First-principles data

## amorphous SiO2 surface with an OH density of 4.1 nm⁻², W(CO)6 adsorbed on a full inhibitor layer of (dimethylamino)trimethylsilane (bound by SiMe3(NMe2) + H* → SiC3H9* + C2H7N; 2.8 per nm²), 1.45 nm² supercell
r²SCAN+rVV10 results
remark: not checked against measurements; one patch of a glass that a learned potential made; the slab has a lower form
molecular adsorption energy, E(surface + molecule) − E(surface) − E(molecule): -0.55 eV